## Σ = 5 (210) boundary in copper containing sulfur in interstitial void 1
DFT (r2SCAN) results
segregation energy normalised per defect: -1.25 eV
grain boundary excess energy: -0.39 J/m2
excess volume: 1.35 Å
resistance-area product: 0.8471 fΩ m²